Within r²SCAN, ZnRh₂Y₅ in I4/mcm is found to have a log-log slope of magnetic moment versus volume of -2.89 and a K of 61.9 GPa. Within r²SCAN, Mo₃Ta₂ in P4/mmm is found to have a density of states at the Fermi energy of 0.47 per eV per atom. Ga₈FeDy₂ in P4/mmm was studied in r²SCAN, where its max. spin moment in a sphere (excl. 4f moments) equals 2.03 μ_B. Within r²SCAN, AlInPt₂Mg₄ in P6̄m2 is found to have a modulus of rigidity (G) of 43.8 GPa, an elastic modulus (E) of 114 GPa, a Poisson's ratio ν of 0.30, a ρ of 6.98 g/cm3, a K of 91.2 GPa and a universal elastic anisotropy (AU) of 0.20. Fe₈Si in I4/mmm was studied in r²SCAN (remark: elastically unstable), where its elastic constant C11 equals 322 GPa, its elastic constant C12 equals 75.7 GPa, its elastic constant C13 equals 117 GPa, its elastic constant C33 equals 261 GPa, its elastic constant C44 equals 56.3 GPa and its elastic constant C66 equals -28.4 GPa. Within r²SCAN, InZn₂Pt in P6₃/mmc is found to have a 5p-projected electron count per In site in the occupied bands of 2.7 and a DOS-weighted average of E − EF over occupied In 5p states of -3.85 eV. Within r²SCAN, NpBa₂Cs₃O₆ in C2/m is found to have a saturation magnetic polarisation Js of 0.089 T. Within r²SCAN, IrCuS₂ in C2/m is found to have an energy above the convex hull of 79 meV/atom, a cohesion energy of 4.59 eV/atom, a ρ of 7.96 g/cm3 and a spin-orbit-corrected formation energy per atom of -0.355 eV/atom. AlInMg₆ in P4/mmm was studied in r²SCAN (remark: metallic, and in good metals electrons carry most of the heat), where its κe (Wiedemann–Franz, 300 K) equals 120 W/mK, its bulk-to-shear modulus ratio equals 1.89, its longitudinal acoustic velocity equals 5.34 km s⁻¹, its transverse elastic wave velocity vt equals 2.97 km s⁻¹, its average acoustic velocity equals 3.31 km s⁻¹, its TD equals 355 K and its minimum lattice thermal conductivity equals 0.81 W/mK. AgGdRaTe₃ in Cmcm was studied in r2SCAN+rVV10 shifted to the HSE06 gap, where its calculated offset of the absorption onset above the band gap equals 0.37 eV, its lowest photon energy with direct absorption coefficient α_dir ≥ 10 μm⁻¹ equals 2.70 eV, its linear absorption coefficient (direct transitions, 589 nm) equals 2.1 per μm and its ideal solar cell efficiency η (thickness L = 0.5 μm, direct absorption) equals 18.9 %. CoMgF₆ in R3̄ was studied in r2SCAN+U, where its bulk-to-shear modulus ratio equals 1.05, its longitudinal acoustic velocity equals 5.03 km s⁻¹, its transverse elastic wave velocity vt equals 3.26 km s⁻¹, its average acoustic velocity equals 3.57 km s⁻¹, its TD equals 476 K and its minimum lattice thermal conductivity equals 1.3 W/mK. Within HSE06, Pb₂P₂S₆ in P2₁/c is found to have a calculated band gap of 2.99 eV. Experimentally, it has a band gap of 2.46 eV (monoclinic). Within r²SCAN, Zn₃Cs₄F₁₀ in Cmce is found to have a conduction-band effective mass along c of 0.47 mₑ, a me*[100] of 0.49 mₑ and a me* along b of 0.49 mₑ. BiIn₆ in R3̄ was studied in r²SCAN, where its 5s-projected electron count per In site in the occupied bands equals 1.3, its DOS-weighted average of E − EF over occupied In 5s states equals -4.62 eV, its 5p-projected electron count per In site in the occupied bands equals 1.7, its DOS-weighted average of E − EF over occupied In 5p states equals -3.46 eV, its 6s-projected electron count per Bi site in the occupied bands equals 1.8 and its DOS-weighted average of E − EF over occupied Bi 6s states equals -10.69 eV. Ga₂Pd₃Ba₂ in C2/m was studied in r²SCAN, where its abs(CQ) for Ga equals 27.8 MHz and its max. NQR freq. (Ga) equals 14.1 MHz. Au₃Sr₂ in Immm was studied in r²SCAN, where its modulus of rigidity (G) equals 19.7 GPa, its elastic modulus (E) equals 52.8 GPa, its Poisson's ratio ν equals 0.34, its ρ equals 9.73 g/cm3, its K equals 55.2 GPa and its universal elastic anisotropy (AU) equals 0.23. Pu₂Cl₃F in C2/m was studied in r2SCAN+U, where its partial DOS of Pu 6d states at EF per eV and Pu atom equals 0.044, its partial DOS of Pu 5f states at EF per eV and Pu atom equals 2.07, its partial DOS of Cl 3p states at EF per eV and Cl atom equals 0.026 and its partial DOS of F 2p states at EF per eV and F atom equals 0.017. Within r²SCAN, YbRaF₅ in C2/c is found to have a Vzz at the Ra nucleus of 9.55 ×10²¹ V/m² and an electric field gradient asymmetry η at the radium nucleus of 0.85. C6H8MnO4 in C2/c was studied in r2SCAN+rVV10 shifted to the HSE06 gap, where its lowest photon energy with direct absorption coefficient α_dir ≥ 1 μm⁻¹ equals 5.14 eV, its calculated offset of the absorption onset above the band gap equals 0.08 eV, its lowest photon energy with direct absorption coefficient α_dir ≥ 10 μm⁻¹ equals 5.61 eV, its linear absorption coefficient (direct transitions, 589 nm) equals 0.00 per μm and its ideal solar cell efficiency η (thickness L = 0.5 μm, direct absorption) equals 0.0 %. Within r2SCAN shifted to the HSE06 gap, PtCdNa₂O₄ in P2/m is found to have a n(0) of 2.13, an ε_inf of 4.54, a refractive index at 589 nm of 2.21, a long-wavelength refractive-index anisotropy of 0.210, a birefringence (λ = 589 nm) of 0.240 and a lowest photon energy with direct absorption coefficient α_dir ≥ 1 μm⁻¹ of 3.14 eV. Within r²SCAN, Pd₂Yb₅ in C2/c is found to have an average QTAIM charge of Yb of 0.91 e and an average QTAIM charge of Pd of -2.29 e. Within r2SCAN+rVV10, PtY₈Ge₃Te₄ in R3̄m is found to have an average QTAIM atomic volume of Y of 16.4 Å^3, an average QTAIM atomic volume of Pt of 35.8 Å^3, an average QTAIM atomic volume of Ge of 35.4 Å^3 and an average QTAIM atomic volume of Te of 40.4 Å^3. AuRb₅As₂ in P6₃/mmc was studied in r2SCAN+rVV10, where its calculated direct band gap equals 0.60 eV and its calculated energy gap including spin-orbit interaction equals 0.41 eV. C₈H₂₀N₂O₄ in P1̄ was studied in r2SCAN+rVV10, where its elastic constant C44 equals 5.8 GPa, its elastic constant C55 equals 6.4 GPa, its elastic constant C66 equals 6.1 GPa, its elastic constant C14 equals -0.2 GPa, its elastic constant C15 equals 3.0 GPa and its elastic constant C16 equals 1.3 GPa. Within r²SCAN, Ag₂Pd₆BAs in R3̄ is found to have a partial DOS of Pd 4d states at EF per eV and Pd atom of 0.21, a partial DOS of Ag 4d states at EF per eV and Ag atom of 0.041, a partial DOS of B 2p states at EF per eV and B atom of 0.22, a partial DOS of As 4s states at EF per eV and As atom of 0.050 and a partial DOS of As 4p states at EF per eV and As atom of 0.43. Within r²SCAN, Cu5SnP in P4/mmm is found to have a worst-axis ρ0λ of 15.0 ×10⁻¹⁶ Ω m². CdBrCl in P3m1 was studied in r2SCAN+rVV10 shifted to the HSE06 gap, where its n(0) equals 1.93, its ε_inf equals 3.72, its refractive index at 589 nm equals 1.97, its long-wavelength refractive-index anisotropy equals 0.039, its birefringence (λ = 589 nm) equals 0.042 and its Abbe number Vd equals 30. Mn₂Fr₃Br₇ in I4/mmm was studied in r2SCAN+U+rVV10, where its ΔHf equals -1.66 eV/atom. Within r2SCAN+rVV10, InPrK₂I₆ in R3 is found to have a volume per atom of 46.8 A^3/atom. Within r²SCAN, InMgSr₄ in C2/c is found to have an average QTAIM atomic volume of Sr of 31.3 Å^3, an average QTAIM atomic volume of Mg of 63.8 Å^3 and an average QTAIM atomic volume of In of 79.6 Å^3. Within r2SCAN+rVV10, SnSbSe₄ in C2/m is found to have a visible light transmission (VLT) through a 10 nm film of 55 %, a width of the hyperbolic region of 0.26 eV and an average imaginary part of the interband relative permittivity (800–2500 nm) of 4.2. Within r²SCAN, Ca3Ge5 in P-62m is found to have a width of the hyperbolic region of 0.00 eV and an average imaginary part of the interband relative permittivity (800–2500 nm) of 13.